Computed values

corundum (aluminum oxide), Al-site C, charge +3, spin 1, about C1 symmetry, nucleus: O with 4 Al at 1.88 to 2.05 Å, 2.41 Å from the atom with the most spin
functional: PBEsol on HSE06 geometries
isotropic ¹⁷O hyperfine constant A_iso: -9.69 MHz
¹⁷O dipolar hyperfine coupling T (A∥ = a_iso + 2T): -18.0 MHz
nuclear quadrupole coupling constant of ¹⁷O: -1.92 MHz
atomic spin population (Voronoi partitioning): 0.224 electrons

monoclinic hafnia [P2_1/c], N–N complex (N_i–N_i), charge +1, spin 1/2, about C1 symmetry, nucleus: O with 3 Hf at 2.04 to 2.12 Å, 2.53 Å from the atom with the most spin
functional: r²SCAN on HSE06 geometries
remark: this charge is never the stable one; in a test radical the isotropic part was over 25% off the all-electron value
isotropic ¹⁷O hyperfine constant A_iso: -11.2 MHz
¹⁷O dipolar hyperfine coupling T (A∥ = a_iso + 2T): -4.70 MHz

alpha-quartz silica, N–Cu complex (N_O–Cu_i), charge -1, spin 1/2, about C1 symmetry, nucleus: O with 2 Si at 1.61 to 1.62 Å, 3.11 Å from the atom with the most spin
functional: HSE06
remark: this charge is never the stable one
isotropic ¹⁷O hyperfine constant A_iso: -8.07 MHz
¹⁷O dipolar hyperfine coupling T (A∥ = a_iso + 2T): -0.97 MHz
nuclear quadrupole coupling constant of ¹⁷O: -5.67 MHz
η_EFG: 0.12
atomic spin population (Voronoi partitioning): 0.011 electrons
s-orbital spin population in the atom's PAW sphere: 0.001 electrons